compound & case & functional & remark & transition-state destabilization relative to the clean surface, both energies referenced to the gas (positive = less stable) [eV] \\
\hline
MoF dissociation step (MoF(a) → Mo(a) + F(a)) on Mo(110) with an existing carbon adlayer of 8.9 atoms/nm² & A = 1.12 nm² & r2SCAN+rVV10//rev-vdW-DF2 & the same calculation in rev-vdW-DF2 missed its lab check on clean surfaces' barriers; the layer has a lower arrangement that the search missed; the barrier may be too high, as the path starts above the reactants' lowest state; the surface itself rearranges; the layer rearranges into a higher form than its reference, and a lower one may exist; may include a further rebuilding of the surface; the barrier may be too low, as DFT didn't follow the whole path & -0.99 \\
the reaction CO2* → CO* + O* on Ru(0001) precovered with 9.8 CO per nm² & 1.02 nm² cell & r2SCAN+rVV10//rev-vdW-DF2 & the same calculation in rev-vdW-DF2 missed its lab check on clean surfaces' barriers; the barrier may be too high, as the path starts above the reactants' lowest state; it binds differently on the clean surface & 0.51 \\